Simulation summary

HSE06 run on orthorhombic PbCuYS3 (Pnma, No. 62), Sn at the Pb position, 1/8 substitution finished: substitution energy E_sub = 0.6 eV
r2SCAN run on tetragonal SnGa2MgAs4 (I-42m, No. 121), Al at the Ga position, 1/8 substitution finished: substitution energy E_sub = -0.4 eV
PBEsol run on monoclinic potassium hexabromotellurate(IV) (K2TeBr6) (P21/c, No. 14), I at the Br position (site 2 of 3), 1/24 substitution finished: substitution energy E_sub = 0.4 eV
PBEsol run on tetragonal Sc10Ge4N3 (I4/mmm, No. 139), C at the N position (site 1 of 2), 1/6 substitution finished: substitution energy E_sub = 2.4 eV
HSE06 run on trigonal AlNiTh (P31m, No. 157), Ge at the Al position, 1/9 substitution finished: substitution energy E_sub = -0.3 eV
PBEsol run on Rb2PdI2Br4 (I4/mmm), Se substituting for Br, 1 in 16 (remark: doubtful) finished: substitution energy E_sub = 1.1 eV
r2SCAN run on YPt6B2 (P-31m), Cl substituting for B, 1 in 6 finished: substitution energy E_sub = 1.0 eV
HSE06 run on Mn3Fe2Ge3 (P63/mcm), Mo substituting for Fe, 1 in 8 finished: substitution energy E_sub = -0.2 eV
r2SCAN run on Y3ScAl4 (P4/mmm), Sn substituting for Al (8-fold site), 1 in 16 finished: substitution energy E_sub = -0.2 eV
HSE06 run on rhombohedral HgK2Rb2P2 (R-3m, No. 166), As at the P position, 1/8 substitution (remark: doubtful: it includes the strain energy of another functional's geometry) finished: substitution energy E_sub = -0.3 eV
r2SCAN run on tetragonal AlZn2Te4 (P-42m, No. 111), Mn at the Zn position, 1/8 substitution finished: substitution energy E_sub = -0.2 eV
r2SCAN run on hexagonal TiHf5N6 (P-6m2, No. 187), vanadium at the Ti position, 1/4 substitution finished: substitution energy E_sub = 1.8 eV
r2SCAN run on orthorhombic IrCaSr2 (Pnma, No. 62), Co at the Ir position, 1/8 substitution finished: substitution energy E_sub = 2.4 eV
PBEsol run on rhombohedral AlCr3Hf2 (R-3m, No. 166), Zn at the Al position, 1/4 substitution finished: substitution energy E_sub = 0.6 eV
PBEsol run on monoclinic Ga6Cu6Y (C2/m, No. 12), Zn at the Ga position (site 3 of 3), 1/12 substitution finished: substitution energy E_sub = 0.2 eV
PBEsol run on tetragonal Al6RhBa (P4/mmm, No. 123), Si at the Al position (next to 5 Al), 1/24 substitution finished: substitution energy E_sub = -0.7 eV
PBEsol run on monoclinic Al2ScB3N6 (Cm, No. 8), Zn at the Al position (site 2 of 2), 1/6 substitution finished: substitution energy E_sub = 3.5 eV
r²SCAN+D3(BJ)-ATM run on rhombohedral Sb2Se2Te (R3m, No. 160), As at the Se position (6-fold site), 1/14 substitution finished: substitution energy E_sub = 1.1 eV
PET-OMAD-S (machine-learned potential) run on PtIn2 (Fm-3m), Pb substituting for In, 1 in 16 finished: substitution energy E_sub = 0.6 eV
PBEsol run on cubic RhMgSb (F-43m, No. 216), Ca at the Mg position, 1/8 substitution finished: substitution energy E_sub = -0.2 eV
r2SCAN run on PtPd9Zn2 (P4/mmm), Ni substituting for Pd (site 1 of 4), 1 in 36 finished: substitution energy E_sub = 0.2 eV
r2SCAN run on beta-Nb2C (P-31m), Pb substituting for Nb, 1 in 18 finished: substitution energy E_sub = 4.4 eV
rVV10 run on NaLiBe2P2 (P-3m1), Au substituting for Be, 1 in 8 (remark: doubtful: it includes the strain energy of another functional's geometry) finished: substitution energy E_sub = 1.4 eV
r2SCAN run on Ta3Sn (P4/mmm), As substituting for Sn, 1 in 8 finished: substitution energy E_sub = -0.2 eV